Calculated properties

With r2SCAN+rVV10, we obtain for NiAl(110) [Pm3̄m] on top of SrTiO₃(110) [Pm3̄m] a d_min (film–substrate) of 1.81 Å and an interfacial dipole shift of 0.832 eV.